- MnAuAl2 (space group P4/mmm, no. 123): r2SCAN meta-GGA optical reflectivity R at 450 nm 45 %, optical reflectivity R at 550 nm 56 %, optical reflectivity R at 633 nm 56 %, optical reflectivity R at 650 nm 57 %
- AgSeS (space group R3m, no. 160): r2SCAN meta-GGA calculated energy gap 0.00 eV